Simulation summary

| compound | space group | method | result |
|---|---|---|---|
| triclinic WCl3 (tungsten(III) chloride) | No. 1 | r2SCAN+U+rVV10 | 1D u_rms(W) at 0 K 0.034 Å; 1D u_rms(Cl) at 0 K 0.056 Å |
| Rb2UO4 | I4/mmm | r²SCAN | 1D u_rms(Rb) at 0 K 0.050 Å; 1D u_rms(U) at 0 K 0.027 Å; 1D u_rms(O) at 0 K 0.067 Å |
| L12 MnPt3 | No. 221 | r²SCAN | 1D u_rms(Mn) at 0 K 0.041 Å; 1D u_rms(Pt) at 0 K 0.028 Å |
| rhombohedral Ag6MgF12 | No. 148 | r²SCAN | 1D u_rms(Ag) at 0 K 0.044 Å; 1D u_rms(Mg) at 0 K 0.052 Å; 1D u_rms(F) at 0 K 0.072 Å |
| B2 nickel monosilicide | - | r²SCAN | 1D u_rms(Ni) at 0 K 0.050 Å; 1D u_rms(Si) at 0 K 0.052 Å |
| orthorhombic Cs2AgF4 | No. 64 | r²SCAN | 1D u_rms(Cs) at 0 K 0.048 Å; 1D u_rms(Ag) at 0 K 0.040 Å; 1D u_rms(F) at 0 K 0.077 Å |
| tetragonal BeZnSn2As4 | No. 82 | r²SCAN | 1D u_rms(Be) at 0 K 0.070 Å; 1D u_rms(Zn) at 0 K 0.047 Å; 1D u_rms(Sn) at 0 K 0.038 Å; 1D u_rms(As) at 0 K 0.041 Å |
| trigonal SrZn2P2 | No. 164 | r²SCAN | 1D u_rms(Sr) at 0 K 0.041 Å; 1D u_rms(Zn) at 0 K 0.047 Å; 1D u_rms(P) at 0 K 0.049 Å |
| Sr3Al2O6 | I4/mmm | r²SCAN | 1D u_rms(Sr) at 0 K 0.037 Å; 1D u_rms(Al) at 0 K 0.042 Å; 1D u_rms(O) at 0 K 0.056 Å |
| monoclinic YGeF7 | No. 4 | r²SCAN | 1D u_rms(Y) at 0 K 0.035 Å; 1D u_rms(Ge) at 0 K 0.034 Å; 1D u_rms(F) at 0 K 0.064 Å |
| tetragonal Ba2MnO3F | No. 129 | r2SCAN+U | 1D u_rms(Ba) at 0 K 0.036 Å; 1D u_rms(Mn) at 0 K 0.038 Å; 1D u_rms(O) at 0 K 0.061 Å; 1D u_rms(F) at 0 K 0.074 Å |
| orthorhombic Ba3AlS4Br | No. 62 | r2SCAN+rVV10 | 1D u_rms(Ba) at 0 K 0.041 Å; 1D u_rms(Al) at 0 K 0.050 Å; 1D u_rms(S) at 0 K 0.058 Å; 1D u_rms(Br) at 0 K 0.050 Å |